When Ti6AlGe (space group P-6m2) is calculated with DFT (r2SCAN), the mean Bader charge (Ti) is 0.54 e, the mean Bader charge (Al) is -1.35 e and the mean Bader charge (Ge) is -1.87 e.